First-principles data

crystal; space group; case; functional; remark; result
WBeO₄; P3₁21, no. 152; (10-10) surface; DFT (r2SCAN); perhaps lowered by a distortion; surface formation energy 0.62 J/m²
Rh₂YbGe₂; P4/nmm, no. 129; (112) surface; DFT-PBEsol; -; workfunction 4.31 eV
AlCuGe₂P₄; Pc, no. 7; -; hybrid DFT (HSE06); -; calculated bandgap energy 1.37 eV
TiAl₆NiO₁₂; R-3, no. 148; -; DFT (r2SCAN); -; incompressibility 242 GPa
In₄CdAs₄Te; I-4, no. 82; -; DFT (r2SCAN); -; ion-clamped dielectric constant (r²SCAN) 12.30
PbBi8Sc7Te24; R3m; -; r²SCAN+rVV10; -; formation energy per atom -0.75 eV per atom
In₃Ta₆C₄; P-6m2, no. 187; -; DFT-PBEsol; -; incompressibility 196 GPa
Cs2Ba2SrO4; C2/m; -; r²SCAN+rVV10; -; incompressibility 32 GPa
InCo₆Sc₁₂; Im-3, no. 204; -; DFT (r2SCAN); -; "shear modulus 42 GPa; elastic modulus 105 GPa"
InPt₄; Cmmm, no. 65; -; DFT (r2SCAN); -; magnetic moment per atom 0.00 μB/atom
In₄CuNi₂₃Ta₂Te₄; Amm2, no. 38; -; DFT (r2SCAN); -; incompressibility 143 GPa
NiSi₄B₂₈As₃₀; Cm, no. 8; -; DFT (r2SCAN); -; magnetic moment per atom 0.00 μB/atom
ScLaGe; P4/nmm, no. 129; -; DFT (r2SCAN); -; formation energy per atom -0.82 eV per atom
CsSc3Sb2Te2; R-3m; -; r²SCAN+rVV10; -; "D_calc 5.31 g/cm^3; formation energy ΔE_cp relative to the most competing phases 14 meV/atom; E_coh per atom 4.30 eV per atom; D(E_F) 0.12 per eV per atom"
Zr₄Y₅N₈F₂; R-3m, no. 166; -; r²SCAN+rVV10; -; formation energy per atom -2.33 eV per atom
AlZn₂SiPSe₄; C222, no. 21; (001) surface; DFT (r2SCAN); -; surface formation energy 0.63 J/m²
Au₂Bi₄O₉; P-42₁c, no. 114; (001) surface; DFT (r2SCAN); -; E_vac − E_VBM 4.86 eV
GaSrLiO₃; Cc, no. 9; -; DFT (r2SCAN); -; "D_calc 4.36 g/cm^3; formation energy ΔE_cp relative to the most competing phases 30 meV/atom; E_coh per atom 4.90 eV per atom"
HfSc₂O₅; C2/c, no. 15; -; DFT (r2SCAN); without LO-TO splitting; top zone-centre optical mode 749 cm^-1
Sn11Ge12TeO48; Cmmm; -; B3LYP; -; "calculated band gap in the presence of spin-orbit coupling 1.89 eV; D_calc 6.44 g/cm^3; formation energy ΔE_cp relative to the most competing phases 112 meV/atom"
Sr₇Ag₇CuCdAs₈O₃₂; Cm, no. 8; -; hybrid DFT (HSE06); -; formation energy per atom -1.63 eV per atom
Al₁₄Th₆Y₂RbTe₂; R-3m, no. 166; -; DFT (r2SCAN); -; "shear modulus 45 GPa; elastic modulus 111 GPa"
CsNbN2; I-42d; -; hybrid DFT (HSE06); -; formation energy per atom -0.85 eV per atom
CoCaGe; P4/nmm, no. 129; -; DFT (r2SCAN); -; atomic volume 19.1 Å³/atom
BiO₄I; Pca2₁, no. 29; (010) surface, atoms: as cut; r²SCAN+rVV10; -; "semilocal ionization energy 6.64 eV; electron affinity χ from a semilocal functional 3.82 eV"
Hf₁₅Ge₁₆; Cm, no. 8; -; DFT-PBEsol; -; incompressibility 132 GPa
As₂Se₃; C2/m, no. 12; H interstitial (Hᵢ); the study of a defect (r²SCAN+rVV10, against HSE06's band edges); -; E_form (mid-gap Fermi level, growth conditions favoring the defect) 1.28 eV
Co₅Te₃O₁₂; P3, no. 143; -; r²SCAN+U+rVV10; -; calculated bandgap energy 2.18 eV
Co₃La; Pnma, no. 62; -; DFT (r2SCAN); -; formation energy per atom 0.11 eV per atom
GaCrB₂O₆; R-3, no. 148; -; hybrid DFT (HSE06); -; formation energy per atom -2.34 eV per atom
MoNb₇IrTi₇La₈O₄₈; P1, no. 1; -; r²SCANh; -; atomic volume 12.6 Å³/atom
CoMnC; P2₁/c, no. 14; -; DFT (r2SCAN); -; incompressibility 189 GPa